Simulation summary

ordered W0.25Mo0.75Se0.5Te1.5 (space group P3m1), bromine at the selenium position (next to 3 W), 1 out of 6
functional: MACE-MPA-0 (machine-learned potential)
remark: doubtful: it includes the strain energy of another functional's geometry
substitution energy: 0.93 eV